With r²SCAN+rVV10, we obtain for CuC6H8O4·2H2O in P-1 an elastic constant C45 of -12.0 GPa, an elastic constant C46 of 7.4 GPa and an elastic constant C56 of -6.6 GPa.
Calculations on Ca2MgIn6 in P-3m1 with r2SCAN yield a nearest-neighbour bond length d(Mg–In) of 2.92 Å and a nearest-neighbour bond length d(Ca–In) of 3.47 Å.
With r2SCAN, we obtain for Sc6PdCu5 in Cmmm a σ_abs/V for a small spherical nanoparticle in water at λ = 400–700 nm of 28 μm²/μm³ and a σ_abs/V for a small spherical nanoparticle in water at λ = 700–1350 nm of 8.1 μm²/μm³.
With r2SCAN, we obtain for UAl in Pmma a U 6d contribution to N(E_F) in states per eV per U atom of 0.39, a U 5f contribution to N(E_F) in states per eV per U atom of 1.60 and an Al 3p contribution to N(E_F) in states per eV per Al atom of 0.18.